r2SCAN+rVV10 gives a gain peak (mostly the symmetric C-H stretch of CH3 bonded to Si) in the infrared difference spectrum (after less before, reacting groups only, field normal to the surface, 20 cm-1 line width) of the step SiMe3(NMe2) → SiMe3* + NMe2* on GaN(10-10) (bare) (in-plane cell area of 1.0 nm²) (remark: not checked against measurements; the product may have lower forms) an increase in IIR per cell, reported as one line of the same peak amplitude of 13 km/mol.

r2SCAN+rVV10 predicts that a gain peak (mostly the symmetric C-H stretch of CH3 bonded to N) in the infrared difference spectrum (after less before, reacting groups only, field normal to the surface, 20 cm-1 line width) of the step NMe2* → NMe* + CH3* (earlier: NMe2 is adsorbed alone) on Mo(110) with no preadsorbed species (in-plane cell area of 1.1 nm²) (remark: not checked against measurements; the product may have lower forms) has an increase in IIR per cell, reported as one line of the same peak amplitude of 4.9 km/mol.

r2SCAN+rVV10 gives a gain peak (mostly the symmetric C-H stretch of CH3 bonded to Si) in the infrared difference spectrum (after less before, reacting groups only, field normal to the surface, 20 cm-1 line width) of the step O-H* + SiMe3(NMe2) → O-SiMe3* + HNMe2 on (0001) surface of β-Si3N4 bearing 6.0 OH and 6.0 NH per square nanometer (in-plane cell area of 1.5 nm²) (remark: not checked against measurements; the product may have lower forms) an increase in IIR per cell, reported as one line of the same peak amplitude of 2.2 km/mol.

r2SCAN+rVV10 gives a gain peak (mostly the antisymmetric C-H stretch of CH3 bonded to C; the lower in wavenumber of 2 such) in the infrared difference spectrum (after less before, reacting groups only, field normal to the surface, 20 cm-1 line width) of the step Si-H* + Ir(acac)3 → Si-Ir(acac)2* + Hacac on Si(100)-(2×1):H with one H bonded to each Si of every dimer (in-plane cell area of 1.2 nm²) (remark: not checked against measurements; the product may have lower forms) an increase in IIR per cell, reported as one line of the same peak amplitude of 8.3 km/mol.

r2SCAN+rVV10 predicts that a gain peak (mostly the antisymmetric C-H stretch of CH3 bonded to C; the lower in wavenumber of 2 such) in the infrared difference spectrum (after less before, reacting groups only, field normal to the surface, 20 cm-1 line width) of the step Ru(dmbd)(CO)3 → Ru(dmbd)(CO)2* + CO* (dmbd = 2,3-dimethylbutadiene) on Al(111) with no preadsorbed species (in-plane cell area of 1.1 nm²) (remark: not checked against measurements; the product may have lower forms) has an increase in IIR per cell, reported as one line of the same peak amplitude of 1.7 km/mol.

r2SCAN+rVV10 predicts that a gain peak (mostly the antisymmetric C-H stretch of CH3 bonded to In) in the infrared difference spectrum (after less before, reacting groups only, field normal to the surface, 20 cm-1 line width) of the step Hf-O-H* + InMe3 → Hf-O-InMe2* + CH4 (earlier: HfCl4 binds at O-H and loses Cl as HCl, then H2O replaces the grafted group's Cl with OH, releasing HCl (three times)) on SiO2(101) (α-cristobalite, 4.9 single silanols/nm²) (in-plane cell area of 1.6 nm²) (remark: not checked against measurements; the product may have lower forms) has an increase in IIR per cell, reported as one line of the same peak amplitude of 7.7 km/mol.

r2SCAN+rVV10 predicts that a gain peak (mostly the Si-H stretch of SiH3 bonded to Si) in the infrared difference spectrum (after less before, reacting groups only, field normal to the surface, 20 cm-1 line width) of the step Si2H6(g) → Si2H5* + H* (at two bonded surface atoms (bare Ge and bare Ge)) on otherwise H-terminated Ge(110) (in-plane cell area of 1.4 nm²) (remark: not checked against measurements; the product may have lower forms) has an increase in IIR per cell, reported as one line of the same peak amplitude of 58 km/mol.

r2SCAN+rVV10 gives a gain peak (mostly the bend of OH bonded to Mo) in the infrared difference spectrum (after less before, reacting groups only, field normal to the surface, 20 cm-1 line width) of the step O-MoO2Cl* + H2O → O-MoO2(OH)* + HCl (earlier: MoO2Cl2 binds at O-H and loses Cl as HCl) on a-InGaZnO4 (6.9 OH/nm²) (in-plane cell area of 1.2 nm²) (remark: not checked against measurements; one small patch, and a learned potential made the glass; the product may have lower forms) an increase in IIR per cell, reported as one line of the same peak amplitude of 13 km/mol.

r2SCAN+rVV10 predicts that a gain peak (mostly the symmetric C-H stretch of CH3 bonded to N) in the infrared difference spectrum (after less before, reacting groups only, field normal to the surface, 20 cm-1 line width) of the step SiMe3(NMe2) → SiMe3* + NMe2* on Ag(111) with no preadsorbed species (in-plane cell area of 1.2 nm²) (remark: not checked against measurements; the product may have lower forms) has an increase in IIR per cell, reported as one line of the same peak amplitude of 38 km/mol.

r2SCAN+rVV10 gives a gain peak (mostly the antisymmetric C-H stretch of CH3 bonded to Si) in the infrared difference spectrum (after less before, reacting groups only, field normal to the surface, 20 cm-1 line width) of the step SiMe3Cl → SiMe3* + Cl* on bare TiN(100) (1.2 nm² cell) (remark: not checked against measurements; the product may have lower forms) an increase in IIR per cell, reported as one line of the same peak amplitude of 6.2 km/mol.

r2SCAN+rVV10 predicts that a gain peak (mostly the C-H stretch of CH bonded to two C and Ru) in the infrared difference spectrum (after less before, reacting groups only, field normal to the surface, 20 cm-1 line width) of the step Ru(chd)(CO)3 → Ru(chd)(CO)2* + CO (chd = 1,3-cyclohexadiene) on hydroxylated α-Al2O3(0001), with 15.3 bridging OH per nm² (1.4 nm² cell) (remark: not checked against measurements; the product may have lower forms) has an increase in IIR per cell, reported as one line of the same peak amplitude of 9.9 km/mol.

r2SCAN+rVV10 gives a gain peak (mostly the symmetric C-H stretch of CH3 bonded to In) in the infrared difference spectrum (after less before, reacting groups only, field normal to the surface, 20 cm-1 line width) of the step InMe3 → InMe2* + Me* on bare Rh(111) (1.0 nm² cell) (remark: not checked against measurements; the product may have lower forms) an increase in IIR per cell, reported as one line of the same peak amplitude of 8.8 km/mol.

r2SCAN+rVV10 predicts that a gain peak (mostly the symmetric C-H stretch of CH3 bonded to N) in the infrared difference spectrum (after less before, reacting groups only, field normal to the surface, 20 cm-1 line width) of the step O-H* + Hf(NMe2)4 → O-Hf(NMe2)3* + HNMe2 on 4H-SiC(0001) passivated with one OH group per surface silicon (in-plane cell area of 1.0 nm²) (remark: not checked against measurements; an idealized termination; the product may have lower forms) has an increase in IIR per cell, reported as one line of the same peak amplitude of 71 km/mol.

r2SCAN+rVV10 predicts that a gain peak (mostly the C-O stretch of CO bonded to W; the higher in wavenumber of 2 such) in the infrared difference spectrum (after less before, reacting groups only, field normal to the surface, 20 cm-1 line width) of the step W(CO)5* → W(CO)4* + CO* (earlier: W(CO)6 dissociates at its bond to CO) on bare Ru(0001) (1.0 nm² cell) (remark: not checked against measurements; the product may have lower forms) has an increase in IIR per cell, reported as one line of the same peak amplitude of 240 km/mol.

r2SCAN+rVV10 gives a gain peak (mostly the C-H stretch of CH3 bonded to Al and Hf; the lower in wavenumber of 2 such) in the infrared difference spectrum (after less before, reacting groups only, field normal to the surface, 20 cm-1 line width) of the step O-H* + AlMe3 → O-AlMe2* + CH4 on OH-covered monoclinic HfO2(-111) (2.3 terminal OH nm⁻², 2.3 bridging OH nm⁻²) (in-plane cell area of 1.3 nm²) (remark: not checked against measurements; the product may have lower forms) an increase in IIR per cell, reported as one line of the same peak amplitude of 9.2 km/mol.

r2SCAN+rVV10 predicts that a gain peak (mostly the O-H stretch of weakly hydrogen-bonded OH bonded to Hf and two La) in the infrared difference spectrum (after less before, reacting groups only, field normal to the surface, 20 cm-1 line width) of the step O-HfCl3* + H2O → O-HfCl2(OH)* + HCl (earlier: HfCl4 binds at O-H and loses Cl as HCl) on hydroxylated hexagonal La2O3(0001), with 10.0 OH per nm² (1.2 nm² cell) (remark: not checked against measurements; one of several forms of this termination; the product may have lower forms) has an increase in IIR per cell, reported as one line of the same peak amplitude of 6.2 km/mol.